First-principles data

CoPt3Ni2Cu2Al8 in I4mm, No. 107 | PBEsol+DMFT | maximum PM-phase persistent d-shell moment 0.597 μB | largest instantaneous d-electron local moment 1.422 μB | quasiparticle mass renormalization 1.506
ZrCoGe in Pnma, No. 62 | PBEsol+DMFT | maximum PM-phase persistent d-shell moment 0.228 μB | largest instantaneous d-electron local moment 1.435 μB | quasiparticle mass renormalization 1.292
FeCoTe4 in P2/m, No. 10 | PBEsol+DMFT | maximum PM-phase persistent d-shell moment 1.409 μB | largest instantaneous d-electron local moment 2.056 μB | quasiparticle mass renormalization 2.408
LaRh2CoB in P4/mmm, No. 123, neutral Rh-site vacancy, simulation box of 30 atoms | PBEsol+DMFT | maximum PM-phase persistent d-shell moment 0.753 μB | largest instantaneous d-electron local moment 1.520 μB
TiSn3S2Se6 in P3m1 | PBEsol+DMFT | maximum PM-phase persistent d-shell moment 0.000 μB | largest instantaneous d-electron local moment 1.442 μB
Nb3Au in Pm-3n, Pb substituting for Nb, 1 in 24 | PBEsol+DMFT | maximum PM-phase persistent d-shell moment 0.208 μB | largest instantaneous d-electron local moment 1.761 μB
L11 PtCu in R-3m, No. 166, Mo replacing Cu, 1/16 substitution | PBEsol+DMFT | maximum PM-phase persistent d-shell moment 0.765 μB | largest instantaneous d-electron local moment 1.930 μB
D03 Fe3Ga in Fm-3m, Ni substituting for Ga, 1 in 8 | PBEsol+DMFT | maximum PM-phase persistent d-shell moment 2.384 μB | largest instantaneous d-electron local moment 2.652 μB
Ti2Cr2C3N in R-3m, No. 166 | PBEsol+DMFT | maximum PM-phase persistent d-shell moment 0.423 μB | largest instantaneous d-electron local moment 1.963 μB | quasiparticle mass renormalization 1.468
TaIr2Co in Ama2, No. 40 | PBEsol+DMFT | maximum PM-phase persistent d-shell moment 0.262 μB | largest instantaneous d-electron local moment 1.488 μB | quasiparticle mass renormalization 1.307
Mn6CN2 in P-31m, No. 162, neutral N self-interstitial, simulation box of 27 atoms | PBEsol+DMFT | maximum PM-phase persistent d-shell moment 2.275 μB | largest instantaneous d-electron local moment 2.864 μB
Hf2ZrFe6Al3 in Immm, No. 71 | PBEsol+DMFT | maximum PM-phase persistent d-shell moment 0.480 μB | largest instantaneous d-electron local moment 1.732 μB | quasiparticle mass renormalization 1.554
TaMnRuGa in F-43m, No. 216, neutral Ga antisite on the Ru site, simulation box of 32 atoms | PBEsol+DMFT | maximum PM-phase persistent d-shell moment 0.945 μB | largest instantaneous d-electron local moment 2.088 μB
(100)-oriented LuFeO3 orthoferrite surface, slab thickness = 11.0 Å | PBEsol+DMFT | maximum PM-phase persistent d-shell moment 4.660 μB | largest instantaneous d-electron local moment 4.691 μB
Pb2TaRuO6 in R-3 | PBEsol+DMFT | maximum PM-phase persistent d-shell moment 0.874 μB | largest instantaneous d-electron local moment 1.372 μB
(001)-oriented Ti3Cr2N5 surface in Immm, No. 71, slab thickness = 14.6 Å | PBEsol+DMFT | maximum PM-phase persistent d-shell moment 2.248 μB | largest instantaneous d-electron local moment 2.683 μB
CoRe2O8 in P-3m1, No. 164 | PBEsol+DMFT | maximum PM-phase persistent d-shell moment 2.778 μB | largest instantaneous d-electron local moment 2.833 μB
TaFePt2 in P4/mmm, No. 123 | PBEsol+DMFT | maximum PM-phase persistent d-shell moment 0.821 μB | largest instantaneous d-electron local moment 1.932 μB
Ti5MnIr6 in Immm, No. 71 | PBEsol+DMFT | maximum PM-phase persistent d-shell moment 2.139 μB | largest instantaneous d-electron local moment 2.789 μB
Ti4NbGa3 in I4/mcm, No. 140 | PBEsol+DMFT | maximum PM-phase persistent d-shell moment 0.309 μB | largest instantaneous d-electron local moment 1.737 μB | quasiparticle mass renormalization 1.292
Sr3CuPtO6 in C2/c | PBEsol+DMFT (remark: not the ground state) | maximum PM-phase persistent d-shell moment 0.857 μB | largest instantaneous d-electron local moment 0.944 μB
SrCuCrS3 in P2_1/m, No. 11, F replacing S (next to 3 Cr), 16.7% F substitution | PBEsol+DMFT | maximum PM-phase persistent d-shell moment 3.936 μB | largest instantaneous d-electron local moment 4.064 μB
Sc2Fe3Cu in P63/mmc, (10-10) surface, 8.3 Å film | PBEsol+DMFT | maximum PM-phase persistent d-shell moment 2.067 μB | largest instantaneous d-electron local moment 2.441 μB
LiMnSb in P4/nmm, No. 129 | PBEsol+DMFT | maximum PM-phase persistent d-shell moment 4.732 μB | largest instantaneous d-electron local moment 4.761 μB
SrCaNiZn in R3m | PBEsol+DMFT | maximum PM-phase persistent d-shell moment 0.034 μB | largest instantaneous d-electron local moment 0.832 μB
Cr4NiGaS8 in I-4m2, No. 119, Se replacing S (next to 3 Cr and 1 Ni), 1/16 substitution | PBEsol+DMFT | maximum PM-phase persistent d-shell moment 3.007 μB | largest instantaneous d-electron local moment 3.253 μB
ZrTiZnGa in F222 | PBEsol+DMFT | maximum PM-phase persistent d-shell moment 0.308 μB | largest instantaneous d-electron local moment 1.680 μB | quasiparticle mass renormalization 1.187
NbFeCo4 in F-43m, No. 216, neutral Fe antisite on the Nb site, simulation box of 24 atoms | PBEsol+DMFT | maximum PM-phase persistent d-shell moment 2.548 μB | largest instantaneous d-electron local moment 2.773 μB
AgCuF3 in Pnma, No. 62 | PBEsol+DMFT | maximum PM-phase persistent d-shell moment 0.962 μB | largest instantaneous d-electron local moment 0.982 μB
NiZrF6 in R-3, No. 148 | PBEsol+DMFT | maximum PM-phase persistent d-shell moment 1.927 μB | largest instantaneous d-electron local moment 1.946 μB
LiRuO3 in Pnma | PBEsol+DMFT | maximum PM-phase persistent d-shell moment 0.899 μB | largest instantaneous d-electron local moment 1.877 μB | quasiparticle mass renormalization 2.029
TaCo4Cu in F-43m, No. 216, Au replacing Cu, 1/4 substitution | PBEsol+DMFT | maximum PM-phase persistent d-shell moment 0.457 μB | largest instantaneous d-electron local moment 1.502 μB